DFT results

[DFT (r2SCAN)] Ca3Pt6SiB2 (R-3m): shear modulus = 69.4 GPa, Young's modulus = 180 GPa, Poisson ratio = 0.30, density = 11.6 g/cm³, hydrostatic bulk modulus = 149 GPa, universal anisotropy index = 0.34
[DFT (r2SCAN)] RbSbBrF3 (#2): shear modulus = 8.8 GPa, Young's modulus = 22.7 GPa, Poisson ratio = 0.28, density = 4.23 g/cm³, hydrostatic bulk modulus = 16.9 GPa, universal anisotropy index = 0.51; vs experimental value: density = 4.23 g/cm³ (triclinic, single crystal, measured density)
[DFT (r2SCAN)] RhPS (#29): shear modulus = 113 GPa, Young's modulus = 278 GPa, Poisson ratio = 0.23, density = 6.06 g/cm³, hydrostatic bulk modulus = 170 GPa, universal anisotropy index = 0.35; vs experimental value: RhPS (pyrite type): density = 6.14 g/cm³ (298 K, X-ray density)
[DFT (r2SCAN)] CaAuSb (#186): shear modulus = 28.8 GPa, Young's modulus = 72.4 GPa, Poisson ratio = 0.26, density = 7.90 g/cm³, hydrostatic bulk modulus = 37.3 GPa, universal anisotropy index = 1.3
[DFT (r2SCAN)] DyRhSn (P-62m): shear modulus = 44.8 GPa, Young's modulus = 119 GPa, Poisson ratio = 0.33, density = 10.2 g/cm³, hydrostatic bulk modulus = 118 GPa, universal anisotropy index = 0.52
[DFT (r2SCAN)] CaTaO2N (#140): shear modulus = 131 GPa, Young's modulus = 322 GPa, Poisson ratio = 0.23, density = 7.30 g/cm³, hydrostatic bulk modulus = 196 GPa, universal anisotropy index = 0.30
[DFT (r2SCAN)] LaCu4Au (#216): shear modulus = 30.5 GPa, Young's modulus = 84.0 GPa, Poisson ratio = 0.38, density = 10.3 g/cm³, hydrostatic bulk modulus = 114 GPa, universal anisotropy index = 0.02
[r2SCAN+rVV10] CH4N3Rb (#62): shear modulus = 13.6 GPa, Young's modulus = 35.2 GPa, Poisson ratio = 0.29, density = 2.69 g/cm³, hydrostatic bulk modulus = 28.3 GPa, universal anisotropy index = 1.2
[DFT (r2SCAN)] Pt2AgGa (#123): shear modulus = 57.3 GPa, Young's modulus = 155 GPa, Poisson ratio = 0.35, density = 15.3 g/cm³, hydrostatic bulk modulus = 177 GPa, universal anisotropy index = 0.33
[DFT (r2SCAN)] La2Rh2Zn (#15): shear modulus = 22.9 GPa, Young's modulus = 63.2 GPa, Poisson ratio = 0.38, density = 8.29 g/cm³, hydrostatic bulk modulus = 84.9 GPa, universal anisotropy index = 0.99
[DFT (r2SCAN)] Li2Ba2CeO5 (#12): shear modulus = 43.3 GPa, Young's modulus = 110 GPa, Poisson ratio = 0.27, density = 5.61 g/cm³, hydrostatic bulk modulus = 79.6 GPa, universal anisotropy index = 0.37
[DFT (r2SCAN)] TlVTeO6 (P312): shear modulus = 23.7 GPa, Young's modulus = 62.6 GPa, Poisson ratio = 0.32, density = 5.71 g/cm³, hydrostatic bulk modulus = 41.1 GPa, universal anisotropy index = 3.3
[r2SCAN+rVV10] Ca3AsP (P21/c): shear modulus = 26.5 GPa, Young's modulus = 66.6 GPa, Poisson ratio = 0.25, density = 2.85 g/cm³, hydrostatic bulk modulus = 43.8 GPa, universal anisotropy index = 0.28
[DFT (r2SCAN)] Sc6Ni5Ru (#65): shear modulus = 48.1 GPa, Young's modulus = 128 GPa, Poisson ratio = 0.33, density = 5.85 g/cm³, hydrostatic bulk modulus = 122 GPa, universal anisotropy index = 0.12
[DFT (r2SCAN)] Sr2H3I (#164): shear modulus = 22.2 GPa, Young's modulus = 54.8 GPa, Poisson ratio = 0.24, density = 4.25 g/cm³, hydrostatic bulk modulus = 34.6 GPa, universal anisotropy index = 0.93
[r2SCAN+rVV10] Sr2Ag4BiSb3 (#115): shear modulus = 19.5 GPa, Young's modulus = 52.7 GPa, Poisson ratio = 0.35, density = 7.47 g/cm³, hydrostatic bulk modulus = 59.6 GPa, universal anisotropy index = 0.18
[DFT (r2SCAN)] Sc2RhPdGa4 (Amm2): shear modulus = 47.1 GPa, Young's modulus = 125 GPa, Poisson ratio = 0.33, density = 7.21 g/cm³, hydrostatic bulk modulus = 121 GPa, universal anisotropy index = 0.95
[DFT (r2SCAN)] Ta5Ru6Pt (#71): shear modulus = 101 GPa, Young's modulus = 271 GPa, Poisson ratio = 0.34, density = 15.2 g/cm³, hydrostatic bulk modulus = 276 GPa, universal anisotropy index = 0.19
[r2SCAN+U] Y2MnHfO6 (#14): shear modulus = 67.2 GPa, Young's modulus = 176 GPa, Poisson ratio = 0.31, density = 6.68 g/cm³, hydrostatic bulk modulus = 141 GPa, universal anisotropy index = 0.73
[DFT (r2SCAN)] TaVCo (#38): shear modulus = 83.7 GPa, Young's modulus = 222 GPa, Poisson ratio = 0.32, density = 11.7 g/cm³, hydrostatic bulk modulus = 208 GPa, universal anisotropy index = 0.08
[DFT (r2SCAN)] Ti2MoRh (P4/mmm): shear modulus = 55.9 GPa, Young's modulus = 153 GPa, Poisson ratio = 0.37, density = 8.07 g/cm³, hydrostatic bulk modulus = 195 GPa, universal anisotropy index = 1.2
[DFT (r2SCAN)] LaYO2Se (#11): shear modulus = 35.4 GPa, Young's modulus = 93.0 GPa, Poisson ratio = 0.31, density = 5.53 g/cm³, hydrostatic bulk modulus = 81.4 GPa, universal anisotropy index = 2.1
[r2SCAN+rVV10] Y2BrCl2 (#12): shear modulus = 22.0 GPa, Young's modulus = 55.0 GPa, Poisson ratio = 0.25, density = 4.11 g/cm³, hydrostatic bulk modulus = 35.6 GPa, universal anisotropy index = 0.47
[DFT (r2SCAN)] Zr6NbZn (#69): shear modulus = 29.9 GPa, Young's modulus = 81.6 GPa, Poisson ratio = 0.36, density = 6.88 g/cm³, hydrostatic bulk modulus = 99.8 GPa, universal anisotropy index = 2.6